First-principles data

compound  symmetry  functional  result
tetragonal Y₂TiIr₄Ga₃  P4̄m2  DFT-r2SCAN  Ga 4s orbital occupancy per atom 1.2; occupied Ga 4s band center relative to the Fermi level -7.36 eV; Ga 4p orbital occupancy per atom 2.4; occupied Ga 4p band center relative to the Fermi level -3.42 eV
orthorhombic Ti₈Pt₇Al₁₅  Imm2  DFT-r2SCAN  Ti 3d orbital occupancy per atom 3.0; occupied Ti 3d band center relative to the Fermi level -1.94 eV; Pt 5d orbital occupancy per atom 8.9; occupied Pt 5d band center relative to the Fermi level -5.05 eV; Al 3p orbital occupancy per atom 2.3; occupied Al 3p band center relative to the Fermi level -4.16 eV
Sr2InAlO5  Cmc21  DFT-r2SCAN  In 5s orbital occupancy per atom 0.6; In 5s-band center vs. VBM (occupied states) -4.40 eV; In 5p orbital occupancy per atom 0.8; In 5p-band center vs. VBM (occupied states) -2.47 eV; Al 3p orbital occupancy per atom 0.7; Al 3p-band center vs. VBM (occupied states) -3.17 eV
orthorhombic C₂H₂Cl₂N₂PbS₂  P2₁2₁2₁  r2SCAN+rVV10  Cl 3p orbital occupancy per atom 5.5; Cl 3p-band center vs. VBM (occupied states) -1.96 eV
ZrNb3Ru4  Pmmm  DFT-r2SCAN  Zr 4d orbital occupancy per atom 2.9; occupied Zr 4d band center relative to the Fermi level -3.35 eV; Nb 4d orbital occupancy per atom 4.0; occupied Nb 4d band center relative to the Fermi level -3.40 eV; Ru 4d orbital occupancy per atom 7.3; occupied Ru 4d band center relative to the Fermi level -3.36 eV
AuSbSe  Pm  DFT-r2SCAN  Au 5d orbital occupancy per atom 9.6; occupied Au 5d band center relative to the Fermi level -4.73 eV; Sb 5s orbital occupancy per atom 1.9; occupied Sb 5s band center relative to the Fermi level -9.32 eV; Sb 5p orbital occupancy per atom 3.0; occupied Sb 5p band center relative to the Fermi level -3.75 eV
ZrRh4Zn3  R-3m  DFT-r2SCAN  Zr 4d orbital occupancy per atom 3.0; occupied Zr 4d band center relative to the Fermi level -3.15 eV; Rh 4d orbital occupancy per atom 8.6; occupied Rh 4d band center relative to the Fermi level -2.34 eV; Zn 3d orbital occupancy per atom 10; occupied Zn 3d band center relative to the Fermi level -6.92 eV
rhombohedral BaPtZn₂  R3̄m  DFT-r2SCAN  Ba 5p orbital occupancy per atom 6.0; occupied Ba 5p band center relative to the Fermi level -14.28 eV; Pt 5d orbital occupancy per atom 9.4; occupied Pt 5d band center relative to the Fermi level -3.16 eV; Zn 3d orbital occupancy per atom 10; occupied Zn 3d band center relative to the Fermi level -7.47 eV
orthorhombic Y₆Co₂Ge  Immm  DFT-r2SCAN  Ge 4p orbital occupancy per atom 3.2; occupied Ge 4p band center relative to the Fermi level -2.32 eV
YMg16Al12  R3m  DFT-r2SCAN  Y 4d orbital occupancy per atom 2.7; occupied Y 4d band center relative to the Fermi level -2.13 eV; Al 3p orbital occupancy per atom 3.0; occupied Al 3p band center relative to the Fermi level -3.22 eV
monoclinic Li₂Rh₂GeO₆  C2/m  DFT-r2SCAN  Rh 4d orbital occupancy per atom 7.3; Rh 4d-band center vs. VBM (occupied states) -2.33 eV; Ge 4s orbital occupancy per atom 0.7; Ge 4s-band center vs. VBM (occupied states) -8.13 eV; Ge 4p orbital occupancy per atom 0.9; Ge 4p-band center vs. VBM (occupied states) -6.25 eV
tetragonal CaMgP  I4/mmm  DFT-r2SCAN  P 3p orbital occupancy per atom 4.9; occupied P 3p band center relative to the Fermi level -3.00 eV